{"compound": "(0 1 0)-oriented BaMnF4 surface", "space_group": "Cmc21", "system": "7.5 Å thick film", "method": "LDA+U", "remark": "not the ground state", "EA [eV]": 1.96}
{"compound": "(1 0 0)-oriented MgSnO2 surface", "space_group": "Ama2", "system": "14.5 Å thick film", "method": "r2SCAN+rVV10", "EA [eV]": 2.36}
{"compound": "B2PSb", "space_group": "R3m", "system": "(11-20) surface, 3.5 Å film", "method": "TM", "EA [eV]": 4.14}
{"compound": "Hf2TiS5Se", "system": "neutral selenium-on-sulfur antisite defect (Se_{S}) (site 2 of 5) in a sheet, supercell size: 27 atoms", "method": "r²SCAN", "EA [eV]": 5.51}
{"compound": "CaGe2P2", "space_group": "R-3m", "system": "nanosheet, 1 monolayer", "method": "r²SCAN", "EA [eV]": 3.77}
{"compound": "Ga3Al2N2Sb3", "space_group": "Cm", "system": "(010) surface, 7.7 Å film", "method": "vdW-DF3-opt2", "EA [eV]": 3.97}
{"compound": "(11-20)-oriented ordered Cd0.75Zn0.25S0.75Te0.25 surface", "space_group": "P3m1", "system": "8.3 Å thick film", "method": "HSE06", "EA [eV]": 3.69}
{"compound": "(1 0 0)-oriented K2HgGeSe4 surface", "space_group": "I-42m", "system": "11.9 Å thick film", "method": "r²SCAN", "EA [eV]": 3.72}
{"compound": "PtSiS", "system": "(100)-oriented film, approximately 9 Å thick, with Se on the outermost S sites", "method": "N12-SX", "EA [eV]": 4.37}
{"compound": "ordered In0.5Ga0.5S0.5Se0.5", "system": "nanosheet", "method": "HSE03", "remark": "doubtful", "EA [eV]": 4.36}
{"compound": "SrTcO3", "system": "(110)-oriented film, about 10 Å thick, orientation given in the ordered crystal's axes, with selenium in place of the outermost oxygen", "method": "TASK", "EA [eV]": 4.02}
{"compound": "(1 0 0)-oriented ScTaCo2Bi2 surface", "space_group": "Pmn21", "system": "4.3 Å thick film", "method": "LDA", "EA [eV]": 4.16}
{"compound": "SrPb4Se5", "space_group": "Immm", "system": "(010) surface, 6.1 Å film", "method": "PBEsol", "EA [eV]": 3.14}
{"compound": "Cd3Zn2Se2Te3", "space_group": "Imm2", "system": "(100) surface, 8.7 Å film", "method": "HISS", "EA [eV]": 3.59}
{"compound": "(1 0 0)-oriented InPO4 surface", "space_group": "I-4", "system": "7.8 Å thick film", "method": "r²SCAN", "EA [eV]": 4.60}
{"compound": "(1 0 0)-oriented PbS2 surface", "space_group": "Pnnm", "system": "10.8 Å thick film", "method": "HSE06", "EA [eV]": 3.60}